Crystal & System & Functional & Remark & Franck–Condon shift d$_{FC}$ in charge state +1, from the geometry of charge state 0 [eV] \\
\hline
baddeleyite-type HfO$_2$ & N at an interstitial site, net spin 0 μB at charge +1 and 1 μB at charge 0, in a metastable form at charge +1 & DFT (r2SCAN) & a lower electronic state was found; such values missed their lab check & 1.68 \\